Q: What does DFT-r2SCAN give for tetragonal Ti₈Al (I4/mmm, #139)?
A: The length of lattice vector a is 8.764 angstrom and the c is 3.994 angstrom.

Q: What does rVV10 give for a sheet of monoclinic PtSSe (Pm, #6) (1 layer)?
A: The valence band maximum below the vacuum level is 5.99 eV.

Q: What does r2SCAN+D3(BJ) give for an antimony-for-titanium substitution in monoclinic HfTiSe₃Te (P2₁/m, #11) (1 in 4) (remark: doubtful: the average over energy may be far from the value at the Fermi level itself, and can even change the other way)?
A: The density of states within about 0.4 eV of the Fermi energy is 0.201 states/eV per atom.

Task: estimate the DFT-r2SCAN result for tetragonal La₂Sb(101) surface (P4/nmm, #129) (16.4 Å film).
Answer: work function φ 2.50 eV

Q: What does Stillinger-Weber (force field) give for orthorhombic CdHgS₂(100) surface (Pna2₁, #33) (14.3 Å film)?
A: The surface energy γ is 0.68 J m⁻².

Task: estimate the DFT-HSE06 result for tetragonal LaFeIrSi₂(100) surface (I4̄m2, #119) (8.1 Å film).
Answer: net spin moment 0.52 μ_B/atom

Q: What does r2SCAN+rVV10 give for the (110) surface of SnPtO4 (I41md) (9.3 Å film)?
A: The surface energy γ is 2.01 J m⁻².

Q: What does DFT-HSE06 give for a (010) film of SrAu₂AgGe (about 9 Å thick ({100} on the underlying tetragonal axes))?
A: The density of states within about 0.2 eV of the Fermi energy is 0.352 states/eV per atom.

Task: estimate the DFT-r2SCAN result for Ge substituting for Bi (next to 2 S and 4 Te) in a sheet of Bi2Sb4S4Te5 (1 in 4).
Answer: calculated maximum gap around the Fermi energy 0.708 eV and calculated ε(lowest unoccupied) − ε(highest occupied) 0.068 eV

Task: estimate the LDA+SOC result for trigonal dimolybdenum carbide (P3̄1m, #162).
Answer: density of states within about 0.4 eV of the Fermi energy 0.673 states/eV per atom

Task: estimate the PET-OMat-S (machine-learned potential) result for Sn substituting for Sb (site 1 of 3) in Al6P2AsSb3 (P3m1) (1 in 12).
Answer: substitution energy 0.96 eV

Q: What does DFT-PBEsol give for monoclinic CaBi₂O₄(001) surface (C2/m, #12) (12.2 Å film)?
A: The E_vac − E_CBM is 3.58 eV.

Task: estimate the DFT-PBEsol result for the (11-20) surface of HgZn3S3Te (P3m1) (4.0 Å film).
Answer: valence band maximum below the vacuum level 5.94 eV

Q: What does DFT (LDA) give for the (110) surface of GaAl4N5 (I4/m) (13.7 Å film)?
A: The E_vac − E_CBM is 2.80 eV.

Q: What does DFT-PBEsol give for neutral hydrogen at an interstitial site in orthorhombic RbBeF₃ (P2₁2₁2₁, #19) (40-atom cell, from the pure elements)?
A: The energy of formation is 2.39 eV.

Q: What does CHGNet 0.3.0+D3(BJ) (machine-learned potential) give for monoclinic CdZn₃Te₄(010) surface (Cm, #8) (10.9 Å film)?
A: The surface energy γ is 0.28 J m⁻².

Q: What does DFT-PBEsol give for a neutral N interstitial in Sr3Cr2O8 (R-3m) (26-atom cell)?
A: The density of states within about 0.4 eV of the Fermi energy is 0.320 states/eV per atom, the spin polarization near the Fermi level is 43.86 % and the cell spin magnetic moment is 1 μB.

Q: What does DFT-r2SCAN give for Co substituting for Mn in ZrTi3Mn2 (P4/mmm) (12.5% Co)?
A: The density of states within about 0.4 eV of the Fermi energy is 0.942 states/eV per atom.

Task: estimate the r2SCAN+SOC result for a boron-for-silicon substitution (site 1 of 4) in orthorhombic Ge₂Si₂C (Imm2, #44) (1 in 20) (remark: doubtful: it includes the strain energy of another functional's geometry).
Answer: substitution energy -0.48 eV

Task: estimate the Stillinger-Weber (force field) result for triclinic ZnCd₄SeS₄ (P1, #1).
Answer: modulus of rigidity (Hill average) 38.67 GPa, VRH-averaged elastic modulus E 96.51 GPa, maximum phonon frequency at Γ (simulation cell) 421.6 1/cm, ΔE_mix vs. I4̄ ZnCd₄Se₅ and I4̄ ZnCd₄S₅ 3.051 meV/atom, Poisson's ratio (Hill) 0.248 and polycrystalline longitudinal sound velocity 4.841 km/s

Task: estimate the HSEsol result for a (110) film of YAg2In (about 10 Å thick, with Cd for the outermost Ag).
Answer: work function φ 4.13 eV

Task: estimate the DFT-r2SCAN result for Si substituting for Al (site 1 of 3) in In3Al3NP5 (P3m1) (1 in 9).
Answer: length of lattice vector a 3.906 angstrom, c 19.28 angstrom, mean dopant-site bond length (CN = 4) 2.294 angstrom and relative change in mean atomic volume -0.245 %

Task: estimate the DFT-PBEsol result for trirutile Ta₂VO₆(100) surface (9.5 Å film) (remark: not the ground state).
Answer: net spin moment 0.28 μ_B/atom

Q: What does DFT-HSE06 give for an antimony-for-tin substitution in rhombohedral ScFe₂SnO₆ (R3, #146) (1 in 4) (remark: doubtful: it includes the strain energy of another functional's geometry)?
A: The substitution energy is 1.78 eV.

Task: estimate the r2SCAN+D3(BJ) result for tetragonal Y₂ScIn₂(101) surface (P4/mbm, #127) (7.6 Å film).
Answer: density of states within about 0.2 eV of the Fermi energy 1.061 states/eV per atom

Task: estimate the PBEsol+DMFT result for cubic BaSrHfNbO₆ (F4̄3m, #216).
Answer: largest long-lived d-shell local moment in the paramagnetic state 0.364 μB and instantaneous d-shell moment (maximum over sites) 1.479 μB

Task: estimate the DFT-PBEsol result for tetragonal silver thioarsenate (I4̄2m, #121) (remark: without LO-TO splitting).
Answer: highest phonon wavenumber at q = 0 (without LO–TO splitting) 349 1/cm

Task: estimate the mBEEF result for orthorhombic ZrNbSb(100) surface (Pnma, #62) (14.7 Å film).
Answer: work function φ 2.96 eV

Task: estimate the DFT-r2SCAN result for a neutral gallium monovacancy (next to 4 Sb) in monoclinic In₃Ga₂P₂Sb₃ (Cm, #8) (30-atom cell, from the pure elements) (remark: doubtful).
Answer: energy of formation 2.07 eV

Task: estimate the optB88-vdW result for fluorite-type PtSn₂.
Answer: density of states within about 0.4 eV of the Fermi energy 0.406 states/eV per atom

Task: estimate the DFT-PBEsol result for tetragonal PtAg₃ (I4/mmm, #139).
Answer: density of states within about 0.4 eV of the Fermi energy 0.291 states/eV per atom

Task: estimate the PET-OMat-S (machine-learned potential) result for tetragonal CaRuB (P4/nmm, #129).
Answer: C44 26.81 GPa and Poisson's ratio (Hill) 0.131